Crystal  Space group  Theory  Remark  Result  lab value
Ca4TbO(BO3)3 (TbCOB)  Cm, No. 8  DFT-r2SCAN  signs depend on the cell's orientation  piezoelectric modulus d31 2.7 pC/N; piezoelectric modulus d32 3.3 pC/N; piezoelectric modulus d33 -3.7 pC/N; piezoelectric modulus d35 -1.8 pC/N  -
Zn2GeSe4  I-4  DFT-r2SCAN  signs depend on the cell's orientation  piezoelectric modulus d14 2.2 pC/N; piezoelectric modulus d15 1.7 pC/N; piezoelectric modulus d31 0.4 pC/N; piezoelectric modulus d36 1.5 pC/N  -
La2BaGe2S8  Cc, No. 9  r²SCAN+rVV10 and r²SCAN  signs depend on the cell's orientation  piezoelectric modulus d11 3.0 pC/N; piezoelectric modulus d12 -1.7 pC/N; piezoelectric modulus d13 -0.3 pC/N; piezoelectric modulus d15 -12.6 pC/N; piezoelectric modulus d24 12.9 pC/N; piezoelectric modulus d26 7.4 pC/N  -
ZrFeSbO6  P312, No. 149  r²SCAN+U and HSE06  signs depend on the cell's orientation  piezoelectric modulus d14 0.1 pC/N; piezoelectric modulus d22 0.0 pC/N  -
ZnGa2TeS3  P1  DFT-r2SCAN  signs depend on the cell's orientation  piezoelectric modulus d31 0.1 pC/N; piezoelectric modulus d32 -0.1 pC/N; piezoelectric modulus d33 0.0 pC/N; piezoelectric modulus d34 1.2 pC/N; piezoelectric modulus d35 2.1 pC/N; piezoelectric modulus d36 -2.5 pC/N  -
MgNa4Si2Se6  C2, No. 5  DFT-r2SCAN  signs depend on the cell's orientation  piezoelectric modulus d34 1.8 pC/N; piezoelectric modulus d36 -1.6 pC/N  -
TaZrScO6  P4_2nm, No. 102  DFT-r2SCAN  signs depend on the cell's orientation  piezoelectric modulus d15 -1.1 pC/N; piezoelectric modulus d31 -0.4 pC/N; piezoelectric modulus d33 -0.1 pC/N  -
Cd4OS3  Pmn2_1, No. 31  DFT-r2SCAN  signs depend on the cell's orientation  piezoelectric modulus d15 17.5 pC/N; piezoelectric modulus d24 17.9 pC/N; piezoelectric modulus d31 6.8 pC/N; piezoelectric modulus d32 7.4 pC/N; piezoelectric modulus d33 -14.1 pC/N  -
GaGeAsSe  P3m1  r²SCAN+rVV10 and r²SCAN  signs depend on the cell's orientation  piezoelectric modulus d15 3.2 pC/N; piezoelectric modulus d22 0.9 pC/N; piezoelectric modulus d31 1.0 pC/N; piezoelectric modulus d33 -0.7 pC/N  -
InCuGeS4  I-4, No. 82  DFT-r2SCAN  signs depend on the cell's orientation  piezoelectric modulus d14 3.4 pC/N; piezoelectric modulus d15 3.4 pC/N; piezoelectric modulus d31 4.3 pC/N; piezoelectric modulus d36 12.3 pC/N  -
MgCaBaAsP  Cmc2_1, No. 36  r²SCAN+rVV10 and r²SCAN  signs depend on the cell's orientation  piezoelectric modulus d15 1.7 pC/N; piezoelectric modulus d24 9.5 pC/N; piezoelectric modulus d31 -1.6 pC/N; piezoelectric modulus d32 15.6 pC/N; piezoelectric modulus d33 -21.8 pC/N  -
ZnTe (zinc telluride)  -  r²SCAN+rVV10 and r²SCAN  signs depend on the cell's orientation  piezoelectric modulus d14 -1.6 pC/N  piezoelectric coefficient d14 0.9 pC/N (single crystal)
InSe3  P1, No. 1  r²SCAN+rVV10 and r²SCAN  signs depend on the cell's orientation  piezoelectric modulus d21 0.9 pC/N; piezoelectric modulus d22 -4.4 pC/N; piezoelectric modulus d23 -7.8 pC/N; piezoelectric modulus d24 7.6 pC/N; piezoelectric modulus d25 -0.1 pC/N; piezoelectric modulus d26 -22.8 pC/N  -
HfMnSr2S5  Cmc2_1, No. 36  r²SCAN and PBEsol+U  signs depend on the cell's orientation  piezoelectric modulus d15 9.6 pC/N; piezoelectric modulus d24 3.9 pC/N; piezoelectric modulus d31 -2.0 pC/N; piezoelectric modulus d32 -3.6 pC/N; piezoelectric modulus d33 23.6 pC/N  -
GaPOS3  P1, No. 1  DFT-r2SCAN  signs depend on the cell's orientation  piezoelectric modulus d31 4.2 pC/N; piezoelectric modulus d32 -1.7 pC/N; piezoelectric modulus d33 -2.3 pC/N; piezoelectric modulus d34 -1.6 pC/N; piezoelectric modulus d35 2.5 pC/N; piezoelectric modulus d36 11.1 pC/N  -
RbVO2(SO4)·3H2O  P2_1, No. 4  DFT-r2SCAN  signs depend on the cell's orientation  piezoelectric modulus d14 2.0 pC/N; piezoelectric modulus d16 -8.6 pC/N; piezoelectric modulus d21 1.0 pC/N; piezoelectric modulus d22 -2.5 pC/N; piezoelectric modulus d23 -4.3 pC/N; piezoelectric modulus d25 4.3 pC/N  -
Al5Sb3Te3  Pmm2, No. 25  r²SCAN+rVV10 and r²SCAN  signs depend on the cell's orientation  piezoelectric modulus d15 -3.2 pC/N; piezoelectric modulus d24 -4.2 pC/N; piezoelectric modulus d31 -0.9 pC/N; piezoelectric modulus d32 -0.3 pC/N; piezoelectric modulus d33 -0.3 pC/N  -
catamarcaite (Cu6GeWS8)  -  DFT-r2SCAN  signs depend on the cell's orientation  piezoelectric modulus d15 0.1 pC/N; piezoelectric modulus d31 -0.1 pC/N; piezoelectric modulus d33 0.1 pC/N  -
ZnCd2Se3  Imm2, No. 44  r²SCAN+rVV10 and r²SCAN  signs depend on the cell's orientation  piezoelectric modulus d15 6.9 pC/N; piezoelectric modulus d24 -7.0 pC/N; piezoelectric modulus d31 2.8 pC/N; piezoelectric modulus d32 -3.3 pC/N; piezoelectric modulus d33 0.8 pC/N  -
BiAl2P  I-42d, No. 122  r²SCAN+rVV10 and r²SCAN  signs depend on the cell's orientation  piezoelectric modulus d14 2.2 pC/N; piezoelectric modulus d36 2.7 pC/N  -
ScNb3(PO4)6  R3  DFT-r2SCAN  signs depend on the cell's orientation  piezoelectric modulus d11 -0.3 pC/N; piezoelectric modulus d14 1.1 pC/N; piezoelectric modulus d15 0.2 pC/N; piezoelectric modulus d22 0.5 pC/N; piezoelectric modulus d31 0.9 pC/N; piezoelectric modulus d33 -1.9 pC/N  -
Bi5AgS8  F-43m, No. 216  r²SCAN+rVV10 and r²SCAN  signs depend on the cell's orientation  piezoelectric modulus d14 9.9 pC/N  -
Al2ZnTe2Se2  P1, No. 1  r²SCAN+rVV10 and r²SCAN  signs depend on the cell's orientation  piezoelectric modulus d31 0.0 pC/N; piezoelectric modulus d32 0.1 pC/N; piezoelectric modulus d33 -0.1 pC/N; piezoelectric modulus d34 -0.4 pC/N; piezoelectric modulus d35 -0.9 pC/N; piezoelectric modulus d36 2.7 pC/N  -
HgZnTe2  Cm  r²SCAN+rVV10 and r²SCAN  signs depend on the cell's orientation  piezoelectric modulus d31 0.2 pC/N; piezoelectric modulus d32 -1.5 pC/N; piezoelectric modulus d33 1.1 pC/N; piezoelectric modulus d35 -2.2 pC/N  -
AlRbSiO4  Pna2_1, No. 33  DFT-r2SCAN  signs depend on the cell's orientation  piezoelectric modulus d15 11.0 pC/N; piezoelectric modulus d24 4.2 pC/N; piezoelectric modulus d31 2.8 pC/N; piezoelectric modulus d32 0.2 pC/N; piezoelectric modulus d33 -4.0 pC/N  -
CoMnS2  P-4m2  r²SCAN+U+rVV10 and HSE06  signs depend on the cell's orientation  piezoelectric modulus d15 10.4 pC/N; piezoelectric modulus d31 31.0 pC/N  -
VTiCrSe4  Cm, No. 8  r²SCAN and PBEsol+U  signs depend on the cell's orientation  piezoelectric modulus d11 -0.5 pC/N; piezoelectric modulus d12 1.1 pC/N; piezoelectric modulus d13 2.0 pC/N; piezoelectric modulus d15 -2.2 pC/N; piezoelectric modulus d24 2.8 pC/N; piezoelectric modulus d26 1.1 pC/N  -
MnP2S6  C2  r²SCAN+rVV10 and HSE06  signs depend on the cell's orientation  piezoelectric modulus d34 2.0 pC/N; piezoelectric modulus d36 0.2 pC/N  -
SrSi7P10  P1, No. 1  DFT-r2SCAN  signs depend on the cell's orientation  piezoelectric modulus d21 0.2 pC/N; piezoelectric modulus d22 2.6 pC/N; piezoelectric modulus d23 -0.9 pC/N; piezoelectric modulus d24 2.2 pC/N; piezoelectric modulus d25 0.8 pC/N; piezoelectric modulus d26 4.9 pC/N  -
ordered inverse spinel magnesium orthostannate  P4_122, No. 91  DFT-r2SCAN  signs depend on the cell's orientation  piezoelectric modulus d14 0.1 pC/N  -
Mg2InVO6  R3  DFT-r2SCAN  signs depend on the cell's orientation  piezoelectric modulus d11 -3.9 pC/N; piezoelectric modulus d14 8.8 pC/N; piezoelectric modulus d15 29.8 pC/N; piezoelectric modulus d22 7.2 pC/N; piezoelectric modulus d31 1.7 pC/N; piezoelectric modulus d33 3.6 pC/N  -
BeZnSe2  Cm, No. 8  DFT-r2SCAN  signs depend on the cell's orientation  piezoelectric modulus d31 0.5 pC/N; piezoelectric modulus d32 -0.3 pC/N; piezoelectric modulus d33 0.0 pC/N; piezoelectric modulus d35 0.0 pC/N  -